First-principles data

| Formula | Symmetry | Case | expt. | Functional | Calculated Eg (direct) [eV] |
|---|---|---|---|---|---|
| YCuSTe | P2_1/c, monoclinic | - | - | r2SCAN+rVV10 | 0.715 |
| Ga5P3As2 | Imm2, orthorhombic | (100) surface plane, 3.9 Å thin film | GaP0.6As0.4 (alloy, F-43m): smallest direct gap 2.16 eV (polycrystal, 1e+17 carriers per cm³, 300 K, electroreflectance) | HSE06 hybrid DFT | 2.497 |